Simulation summary

[r²SCAN] fcc-Rh(111)/bcc-Nb(110) (4 ML)/fcc-Rh(111) junction, stacking sequence from the bottom, 11:9:11 surface-cell match, coherency strain at most 0.4%, relative azimuthal rotation of close-packed rows between neighbours 5° then 5°, untwinned leads of identical orientation (remark: an idealized interface): Nb–Rh interlayer distance (Rh on top) = 2.23 Å, minimum interatomic distance d(Nb–Rh) from the Nb to the upper Rh = 2.63 Å
[r²SCAN] the L12 Al3Sc(111) / 4 atomic planes of Mo2N (fcc metal with ordered N in half of its octahedral holes)(001) / L12 Al3Sc(111) junction, listed from the bottom up, matched at 3:5:3 surface cells, strained by up to 2.6%, close-packed rows parallel, the two leads twinned (remark: an idealized interface): d_interlayer (bottom Al3Sc/Mo2N) = 2.40 Å, min. Al-N interatomic distance, Al3Sc/Mo2N (bottom interface) = 2.04 Å, min. Al-Mo interatomic distance, Al3Sc/Mo2N (bottom interface) = 2.67 Å, min. Sc-N interatomic distance, Al3Sc/Mo2N (bottom interface) = 2.28 Å, min. Sc-Mo interatomic distance, Al3Sc/Mo2N (bottom interface) = 2.93 Å